{"compound": "ordered BaHf0.5Zr0.5P2", "space_group": "No. 10", "method": "DFT (PBEsol)", "softest optical mode frequency at q = 0 (negative if unstable) [cm-1]": 79.04}
{"compound": "LaRbSe2", "space_group": "No. 164", "method": "HSE06 hybrid DFT", "calculated energy band gap [eV]": 3.1}